First-principles data

crystal & system & method & remark & LTC at 300 K with the defect modelled solely by changes in interatomic force constants [W m-1 K-1] \\
\hline
4H-SiC & Nb$_\text{C}$, 4H polytype, quasi-cubic (k) C site, charge +2, 1 unpaired electron, Nb relaxed off the site, no free-carrier scattering, 1e20 defects/cm³, averaged over directions & PBEsol (partly with r2SCAN force constants) + T-matrix and Boltzmann transport & the same calculation in r2SCAN missed its lab check on dopants that give free carriers; the defect's scattering is probably a little low; leaves out scattering by the defect's spin or reorientation; from a small supercell, whose images affect the defect strongly & 192 \\